| crystal | symmetry | functional | result |
|---|---|---|---|
| VMoPt6 | C2/m | r2SCAN | sizes of spin moments (with spin-orbit coupling, V) 1.62 μB |
| RaLaCrTiO6 | F-43m | r2SCAN+U | sizes of spin moments (with spin-orbit coupling, Cr) 2.38 μB |
| EuNiAtO6 | P312 | r2SCAN+U | sizes of spin moments (with spin-orbit coupling, Eu) 6.00 μB; sizes of spin moments (with spin-orbit coupling, Ni) 1.65 μB; net spin moment (with spin-orbit coupling) 7.97 μB per formula unit |
| CaTaAs2 | R-3m | r2SCAN | sizes of spin moments (with spin-orbit coupling, Ta) 0.28 μB |
| Li2PaUN4 | I-4m2 | r2SCAN | sizes of spin moments (with spin-orbit coupling, U) 0.83 μB; net spin moment (with spin-orbit coupling) 0.92 μB per formula unit |
| UScPt6 | P4/mmm | r2SCAN | sizes of spin moments (with spin-orbit coupling, U) 1.31 μB |
| MnIrGe | Pnma | r2SCAN | sizes of spin moments (with spin-orbit coupling, Mn) 3.96 μB; net spin moment (with spin-orbit coupling) 4.01 μB per formula unit |
| MnCoPt6 | C2/m | r2SCAN | sizes of spin moments (with spin-orbit coupling, Mn) 4.03 μB; sizes of spin moments (with spin-orbit coupling, Co) 2.29 μB; sizes of spin moments (with spin-orbit coupling, Pt) 0.26 μB; net spin moment (with spin-orbit coupling) 7.72 μB per formula unit |
| Cs3RbMn2I8 | P-3m1 | r2SCAN+U+rVV10 | sizes of spin moments (with spin-orbit coupling, Mn) 4.47 μB |
| Cu3(TeO3)2Br2 | C2/m | r2SCAN+rVV10 | sizes of spin moments (with spin-orbit coupling, Cu) 0.60 μB |
| URh5Zn2 | I4/mmm | r2SCAN | sizes of spin moments (with spin-orbit coupling, U) 0.20 μB; net spin moment (with spin-orbit coupling) 0.50 μB per formula unit |
| CsPuBr6 | R-3m | r2SCAN+rVV10 | sizes of spin moments (with spin-orbit coupling, Pu) 3.24 μB |
| Na2CaNpCl8 | P2/m | r2SCAN+rVV10 | sizes of spin moments (with spin-orbit coupling, Np) 2.71 μB; net spin moment (with spin-orbit coupling) 2.87 μB per formula unit |
| SrMnTeO6 | P312 | r2SCAN+U | sizes of spin moments (with spin-orbit coupling, Mn) 2.62 μB |
| Hf2TiPt | P4/mmm | r2SCAN | sizes of spin moments (with spin-orbit coupling, Ti) 1.34 μB |
| NH4AmHP3O10 | P-1 | r2SCAN+rVV10 | sizes of spin moments (with spin-orbit coupling, Am) 5.30 μB; net spin moment (with spin-orbit coupling) 5.84 μB per formula unit |
| Hf3VS8 | C2/m | r2SCAN+rVV10 | sizes of spin moments (with spin-orbit coupling, V) 1.10 μB; net spin moment (with spin-orbit coupling) 1.01 μB per formula unit |
| FrNpBr6 | R-3m | r2SCAN+U | sizes of spin moments (with spin-orbit coupling, Np) 2.29 μB |
| RhPt3 | Pmmm | r2SCAN | sizes of spin moments (with spin-orbit coupling, Rh) 0.85 μB; sizes of spin moments (with spin-orbit coupling, Pt) 0.29 μB; net spin moment (with spin-orbit coupling) 1.68 μB per formula unit |
| Ba2FePtO6 | Fm-3m | r2SCAN+U | sizes of spin moments (with spin-orbit coupling, Fe) 3.94 μB; sizes of spin moments (with spin-orbit coupling, Pt) 0.35 μB; sizes of spin moments (with spin-orbit coupling, O) 0.18 μB; net spin moment (with spin-orbit coupling) 5.78 μB per formula unit |
| RuRhPt6 | C2/m | r2SCAN | sizes of spin moments (with spin-orbit coupling, Ru) 0.90 μB; sizes of spin moments (with spin-orbit coupling, Rh) 0.51 μB; net spin moment (with spin-orbit coupling) 2.29 μB per formula unit |
| Na2NpSbTe4 | P2/m | r2SCAN+rVV10 | sizes of spin moments (with spin-orbit coupling, Np) 3.69 μB |
| Ra2Cu2AmNbO8 | P4/mmm | r2SCAN | sizes of spin moments (with spin-orbit coupling, Cu) 0.38 μB; sizes of spin moments (with spin-orbit coupling, Am) 5.14 μB |
| AgBi2US6 | R3 | r2SCAN+rVV10 | sizes of spin moments (with spin-orbit coupling, U) 1.10 μB |
| RbCu2ThCl8 | P-1 | r2SCAN+U+rVV10 | sizes of spin moments (with spin-orbit coupling, Cu) 0.31 μB |
| TaV4Fe5 | P4/mmm | r2SCAN | sizes of spin moments (with spin-orbit coupling, Ta) 0.19 μB; sizes of spin moments (with spin-orbit coupling, V) 1.28 μB; net spin moment (with spin-orbit coupling) 4.64 μB per formula unit |
| Cu3Co3Te2O12 | I213 | r2SCAN+U | sizes of spin moments (with spin-orbit coupling, Cu) 0.68 μB; sizes of spin moments (with spin-orbit coupling, Co) 2.58 μB; net spin moment (with spin-orbit coupling) 6.00 μB per formula unit |
| PuReB4 | Pbam | r2SCAN | sizes of spin moments (with spin-orbit coupling, Pu) 4.02 μB |
| Ba2NpO2N2 | I4/mmm | r2SCAN | sizes of spin moments (with spin-orbit coupling, Np) 1.13 μB |
| CaEu2Te3 | P-3m1 | r2SCAN+rVV10 | sizes of spin moments (with spin-orbit coupling, Eu) 6.86 μB; net spin moment (with spin-orbit coupling) 13.96 μB per formula unit |
| LiEu2IrO6 | P21/c | r2SCAN | sizes of spin moments (with spin-orbit coupling, Eu) 6.10 μB; sizes of spin moments (with spin-orbit coupling, Ir) 0.91 μB; sizes of spin moments (with spin-orbit coupling, O) 0.18 μB; net spin moment (with spin-orbit coupling) 10.11 μB per formula unit |
| Cs2NpO2Cl4 | I4/mmm | r2SCAN+rVV10 | sizes of spin moments (with spin-orbit coupling, Np) 0.76 μB; net spin moment (with spin-orbit coupling) 0.94 μB per formula unit |